Computed values

- tetragonal GaLaRh(100) surface [P4/nmm, #129], slab thickness = 10.7 Å: r²SCAN+D3(BJ)+SOC DOS within ~0.2 eV of EF 0.787 states/eV per atom
- orthorhombic Au2LaNi [Cmcm, #63]: HSE06 DOS within ~0.2 eV of EF 0.393 states/eV per atom
- monoclinic GaIn2Te3(100) surface [C2/m, #12], slab thickness = 6.4 Å: LDA DOS within ~0.2 eV of EF 0.436 states/eV per atom
- tetragonal GePt8(100) surface [I4/mmm, #139], slab thickness = 4.1 Å: PBEsol DOS within ~0.2 eV of EF 2.055 states/eV per atom
- monoclinic CuPd4Sn [C2/m, #12]: r²SCAN+SOC DOS within ~0.2 eV of EF 0.393 states/eV per atom
- tetragonal Mg5Ni(110) surface [P4/mmm, #123], slab thickness = 8.8 Å: TASK DOS within ~0.2 eV of EF 0.440 states/eV per atom
- trigonal Sb2ScY(11-20) surface [P-3m1, #164], slab thickness = 12.6 Å: LDA DOS within ~0.2 eV of EF 0.219 states/eV per atom
- cubic Cu2LaY(110) surface [Fm-3m, #225], slab thickness = 7.5 Å: PBEsol (remark: doubtful) DOS within ~0.2 eV of EF 1.028 states/eV per atom